Computed values

- amorphous In-Ga-Zn oxide (In:Ga:Zn = 5:1:3), In atom (bonded to 5 O; 3.36 Å from the defect) at an O vacancy with one H 2.5 Å away (charge -1; as H on metal; the missing O was bonded to 3 In and 1 Zn; the metals nearest to the vacant site are In at 1.6 Å, In at 1.8 Å, Zn at 2.7 Å, In at 2.7 Å and In at 3.3 Å): r2SCAN (remark: not checked against measurements; a learned potential made the glass; metals trap two of the electrons, and in HSE06 such forms are almost never as stable as charge +1; without the cell's charged background, about 0.2 eV higher per unit of positive charge; with the core hole its sign may differ) initial-state In 1s core-level binding energy shift relative to the In average in the defect-free film -0.08 eV, defect-induced initial-state shift in the In 1s binding energy of the same atom 0.03 eV
- amorphous indium gallium zinc oxide with an atomic ratio of In:Ga:Zn = 5:1:6, In atom (bonded to 5 O; to 6 O without the defect; 3.06 Å from the defect) at interstitial H (charge -1; as H on metal; nearest metals In at 1.9 Å, In at 2.1 Å, Zn at 2.7 Å, Zn at 2.9 Å and In at 3.1 Å): r2SCAN (remark: not checked against measurements; a learned potential made the glass; usually not the lowest form at this charge; without the cell's charged background, about 0.2 eV higher per unit of positive charge; with the core hole its sign may differ) initial-state In 1s core-level binding energy shift relative to the In average in the defect-free film 0.23 eV, defect-induced initial-state shift in the In 1s binding energy of the same atom 0.37 eV
- amorphous InGaZnO4 cooled from the melt at 270 K/ps, In atom (bonded to 5 O and 1 H; to 6 O without the defect; 1.93 Å from the defect) at an O vacancy with one H 3.0 Å away (charge -1; as H on metal; the missing O was bonded to 1 In, 1 Ga and 1 Zn; the metals nearest to the vacant site are Zn at 1.6 Å, In at 2.0 Å, Ga at 2.5 Å, Zn at 3.1 Å and Zn at 3.5 Å): r2SCAN (remark: not checked against measurements; a learned potential made the glass; it may ionize in a larger cell; metals trap two of the electrons, and in HSE06 such forms are almost never as stable as charge +1; includes a lasting rearrangement of the glass; without the cell's charged background, about 0.2 eV higher per unit of positive charge; with the core hole its sign may differ) initial-state In 1s core-level binding energy shift relative to the In average in the defect-free film 0.22 eV, defect-induced initial-state shift in the In 1s binding energy of the same atom 0.58 eV
- amorphous In-Ga mixed oxide with a molar In-to-Ga ratio of 1:1, In atom (bonded to 6 O; to 5 O without the defect; 3.46 Å from the defect) at an O vacancy (charge 0; the missing O was bonded to 1 In and 2 Ga; nearest metals In at 1.3 Å, Ga at 1.6 Å, In at 3.5 Å, Ga at 3.5 Å and Ga at 3.5 Å): r2SCAN (remark: not checked against measurements; a learned potential made the glass; includes a lasting rearrangement of the glass; with the core hole its sign may differ) initial-state In 1s core-level binding energy shift relative to the In average in the defect-free film -0.12 eV, defect-induced initial-state shift in the In 1s binding energy of the same atom 0.09 eV
- amorphous indium gallium zinc oxide with an atomic ratio of In:Ga:Zn = 10:1:1, In atom (bonded to 5 O; 3.65 Å from the defect) at an O vacancy with one H 2.6 Å away (charge -1; as H on metal; the missing O was bonded to 3 In; the metals nearest to the vacant site are In at 1.9 Å, In at 2.2 Å, In at 2.3 Å, In at 2.9 Å and Zn at 3.2 Å): r2SCAN (remark: not checked against measurements; a learned potential made the glass; it may ionize in a larger cell; metals trap two of the electrons, and in HSE06 such forms are almost never as stable as charge +1; without the cell's charged background, about 0.2 eV higher per unit of positive charge; with the core hole its sign may differ) initial-state In 1s core-level binding energy shift relative to the In average in the defect-free film 0.17 eV, defect-induced initial-state shift in the In 1s binding energy of the same atom -0.14 eV
- amorphous indium gallium zinc oxide with an atomic ratio of In:Ga:Zn = 2:1:3, In atom (bonded to 5 O and 1 H; to 6 O without the defect; 2.09 Å from the defect) at an O vacancy holding two H (charge +2; as one H on metal and a hydroxyl; the missing O was bonded to 4 In; nearest metals In at 2.2 Å, In at 2.2 Å, In at 2.5 Å, Zn at 3.0 Å and In at 3.1 Å): r2SCAN (remark: not checked against measurements; a learned potential made the glass; includes a lasting rearrangement of the glass; without the cell's charged background, about 0.2 eV higher per unit of positive charge; with the core hole its sign may differ) initial-state In 1s core-level binding energy shift relative to the In average in the defect-free film 0.10 eV, defect-induced initial-state shift in the In 1s binding energy of the same atom 0.36 eV
- amorphous In-Zn mixed oxide with a molar In-to-Zn ratio of 1:1, In atom (bonded to 6 O; 3.89 Å from the defect) at an O vacancy with one H 2.0 Å away (charge -1; as H on metal; the missing O was bonded to 1 In and 3 Zn; the metals nearest to the vacant site are In at 1.6 Å, Zn at 1.9 Å, Zn at 2.1 Å, Zn at 2.6 Å and Zn at 3.3 Å): r2SCAN (remark: not checked against measurements; a learned potential made the glass; it may ionize in a larger cell; metals trap two of the electrons, and in HSE06 such forms are almost never as stable as charge +1; without the cell's charged background, about 0.2 eV higher per unit of positive charge; with the core hole its sign may differ) initial-state In 1s core-level binding energy shift relative to the In average in the defect-free film -0.47 eV, defect-induced initial-state shift in the In 1s binding energy of the same atom -0.09 eV
- amorphous indium gallium zinc oxide with an atomic ratio of In:Ga:Zn = 3:2:1, In atom (bonded to 6 O; 3.70 Å from the defect) at an O vacancy (charge 0; the missing O was bonded to 1 In, 1 Ga and 1 Zn; nearest metals In at 1.8 Å, Ga at 2.5 Å, Zn at 2.6 Å, Zn at 2.7 Å and In at 3.3 Å): r2SCAN (remark: not checked against measurements; a learned potential made the glass; it may ionize in a larger cell; with the core hole its sign may differ) initial-state In 1s core-level binding energy shift relative to the In average in the defect-free film -0.32 eV, defect-induced initial-state shift in the In 1s binding energy of the same atom 0.07 eV
- amorphous In-Zn mixed oxide with a molar In-to-Zn ratio of 2:1, In atom (bonded to 5 O and 1 H; to 6 O without the defect; 1.88 Å from the defect) at an O vacancy holding two H (charge 0; as two H on metals; the missing O was bonded to 2 In and 2 Zn; nearest metals Zn at 2.1 Å, In at 2.3 Å, In at 2.5 Å, In at 3.0 Å and Zn at 3.3 Å): r2SCAN (remark: not checked against measurements; a learned potential made the glass; includes a lasting rearrangement of the glass; with the core hole its sign may differ) initial-state In 1s core-level binding energy shift relative to the In average in the defect-free film 0.06 eV, defect-induced initial-state shift in the In 1s binding energy of the same atom -0.05 eV
- amorphous indium gallium zinc oxide with an atomic ratio of In:Ga:Zn = 1:4:1, In atom (bonded to 5 O; 3.41 Å from the defect) at interstitial H (charge -1; as a hydroxyl; nearest metals Ga at 2.4 Å, In at 2.7 Å, Ga at 3.0 Å, Ga at 3.3 Å and Ga at 3.4 Å): r2SCAN (remark: not checked against measurements; a learned potential made the glass; metals trap two of the electrons, and in HSE06 such forms are almost never as stable as charge +1; includes a lasting rearrangement of the glass; without the cell's charged background, about 0.2 eV higher per unit of positive charge; with the core hole its sign may differ) initial-state In 1s core-level binding energy shift relative to the In average in the defect-free film -0.10 eV, defect-induced initial-state shift in the In 1s binding energy of the same atom 0.23 eV
- amorphous In-Zn mixed oxide with a molar In-to-Zn ratio of 1:2, In atom (bonded to 6 O; 3.78 Å from the defect) at interstitial H (charge -1; as H on metal; nearest metals Zn at 1.9 Å, In at 1.9 Å, Zn at 1.9 Å, Zn at 3.2 Å and Zn at 3.2 Å): r2SCAN (remark: not checked against measurements; a learned potential made the glass; usually not the lowest form at this charge; includes a lasting rearrangement of the glass; without the cell's charged background, about 0.2 eV higher per unit of positive charge; with the core hole its sign may differ) initial-state In 1s core-level binding energy shift relative to the In average in the defect-free film -0.32 eV, defect-induced initial-state shift in the In 1s binding energy of the same atom -0.18 eV
- amorphous In-Ga-Zn oxide (In:Ga:Zn = 1:3:6), In atom (bonded to 6 O; to 5 O without the defect; 3.30 Å from the defect) at an O vacancy holding one H (charge -1; as H on metal; the missing O was bonded to 1 Ga and 3 Zn; nearest metals Ga at 1.8 Å, Zn at 2.0 Å, Zn at 2.0 Å, Zn at 2.6 Å and In at 3.3 Å): r2SCAN (remark: not checked against measurements; a learned potential made the glass; it may ionize in a larger cell; metals trap two of the electrons, and in HSE06 such forms are almost never as stable as charge +1; without the cell's charged background, about 0.2 eV higher per unit of positive charge; with the core hole its sign may differ) initial-state In 1s core-level binding energy shift relative to the In average in the defect-free film -0.67 eV, defect-induced initial-state shift in the In 1s binding energy of the same atom -0.63 eV
- amorphous In-Ga mixed oxide with a molar In-to-Ga ratio of 2:1, In atom (bonded to 5 O and 1 H; to 6 O without the defect; 2.18 Å from the defect) at an O vacancy holding one H (charge +1; as H on metal; the missing O was bonded to 3 In and 1 Ga; nearest metals In at 2.2 Å, In at 2.2 Å, In at 2.2 Å, Ga at 2.3 Å and Ga at 4.0 Å): r2SCAN (remark: not checked against measurements; a learned potential made the glass; without the cell's charged background, about 0.2 eV higher per unit of positive charge; with the core hole its sign may differ) initial-state In 1s core-level binding energy shift relative to the In average in the defect-free film 0.06 eV, defect-induced initial-state shift in the In 1s binding energy of the same atom 0.35 eV
- amorphous In-Ga mixed oxide with a molar In-to-Ga ratio of 3:1, In atom (bonded to 6 O; 3.43 Å from the defect) at an O vacancy holding one H (charge +1; as H on metal; the missing O was bonded to 3 In and 1 Ga; nearest metals Ga at 1.8 Å, In at 2.2 Å, In at 2.3 Å, In at 2.8 Å and Ga at 3.4 Å): r2SCAN (remark: not checked against measurements; a learned potential made the glass; without the cell's charged background, about 0.2 eV higher per unit of positive charge; with the core hole its sign may differ) initial-state In 1s core-level binding energy shift relative to the In average in the defect-free film -0.02 eV, defect-induced initial-state shift in the In 1s binding energy of the same atom 0.05 eV
- amorphous In-Ga mixed oxide with a molar In-to-Ga ratio of 1:5, In atom (neighbours O at 2.03, 2.07, 2.08, 2.14 and 2.32 Å; nearest metal Ga at 2.99 Å; 2.76 Å from the defect) at interstitial H (charge +1; as a hydroxyl; nearest metals Ga at 2.5 Å, Ga at 2.6 Å, In at 2.8 Å, Ga at 2.8 Å and In at 2.9 Å): r2SCAN (remark: not checked against measurements; a learned potential made the glass; without the cell's charged background, about 0.2 eV higher per unit of positive charge; with the core hole its sign may differ) initial-state In 1s core-level binding energy shift relative to the In average in the defect-free film 0.27 eV, defect-induced initial-state shift in the In 1s binding energy of the same atom 0.45 eV
- amorphous indium gallium zinc oxide with an atomic ratio of In:Ga:Zn = 3:1:1, In atom (bonded to 6 O; 3.71 Å from the defect) at an O vacancy holding one H (charge +1; as H on metal; the missing O was bonded to 4 In; nearest metals In at 2.1 Å, In at 2.2 Å, In at 2.6 Å, In at 2.6 Å and In at 3.7 Å): r2SCAN (remark: not checked against measurements; a learned potential made the glass; without the cell's charged background, about 0.2 eV higher per unit of positive charge; with the core hole its sign may differ) initial-state In 1s core-level binding energy shift relative to the In average in the defect-free film 0.13 eV, defect-induced initial-state shift in the In 1s binding energy of the same atom -0.01 eV